{"formula": "ordered WTe₀.₇₅S₁.₂₅", "sg": "Cm", "xc": "r²SCAN+rVV10", "crystal density [g/cc]": 8.409, "mean NN distance [angstrom]": 2.479, "unit-cell edge length a [angstrom]": 27.36, "b-axis length [angstrom]": 3.301, "cell parameter along the c axis [angstrom]": 5.661, "lattice parameter β (conventional cell) [degrees]": 99.12}
{"formula": "C₄Ge₂SiSn", "sg": "I2₁2₁2₁", "xc": "HSE06", "crystal density [g/cc]": 5.729, "mean NN distance [angstrom]": 1.959, "unit-cell edge length a [angstrom]": 4.623, "b-axis length [angstrom]": 4.634, "cell parameter along the c axis [angstrom]": 18.41, "average distance between Si and its 4 nearest neighbours [angstrom]": 1.899}
{"formula": "HfMn₃NbTi", "sg": "I4/mmm", "xc": "r2SCAN", "remark": "doubtful", "crystal density [g/cc]": 9.066, "mean NN distance [angstrom]": 2.652, "unit-cell edge length a [angstrom]": 4.354, "cell parameter along the c axis [angstrom]": 18.71, "average distance between Ti and its 14 nearest neighbours [angstrom]": 2.871, "average distance between Hf and its 14 nearest neighbours [angstrom]": 2.874}
{"formula": "AsPSbY₃", "sg": "C2/m", "xc": "r2SCAN", "crystal density [g/cc]": 5.311, "mean NN distance [angstrom]": 2.908, "unit-cell edge length a [angstrom]": 21.72, "b-axis length [angstrom]": 4.164, "cell parameter along the c axis [angstrom]": 7.249, "lattice parameter β (conventional cell) [degrees]": 109.4}
{"formula": "Bi₂LiNa₅O₈", "sg": "Cmmm", "xc": "r2SCAN", "crystal density [g/cc]": 5.492, "mean NN distance [angstrom]": 2.136, "unit-cell edge length a [angstrom]": 6.325, "b-axis length [angstrom]": 10.11, "cell parameter along the c axis [angstrom]": 6.316, "average distance between Li and its 6 nearest neighbours [angstrom]": 2.444}
{"formula": "As₄HfSc₇", "sg": "I4̄2m", "xc": "r2SCAN", "crystal density [g/cc]": 5.522, "mean NN distance [angstrom]": 2.783, "unit-cell edge length a [angstrom]": 5.655, "cell parameter along the c axis [angstrom]": 14.91, "average distance between Sc and its 5 nearest neighbours [angstrom]": 2.850, "average distance between Hf and its 5 nearest neighbours [angstrom]": 2.836}
{"formula": "Cd₂S₅Sn₃", "sg": "C2/m", "xc": "r2SCAN", "crystal density [g/cc]": 5.357, "mean NN distance [angstrom]": 2.734, "unit-cell edge length a [angstrom]": 12.57, "b-axis length [angstrom]": 5.733, "cell parameter along the c axis [angstrom]": 8.927, "lattice parameter β (conventional cell) [degrees]": 134.4}
{"formula": "Al₁₀NbPt₄Ta", "sg": "Cmmm", "xc": "r2SCAN", "crystal density [g/cc]": 9.020, "mean NN distance [angstrom]": 2.606, "unit-cell edge length a [angstrom]": 5.745, "b-axis length [angstrom]": 14.76, "cell parameter along the c axis [angstrom]": 5.747, "average distance between Nb and its 12 nearest neighbours [angstrom]": 2.859}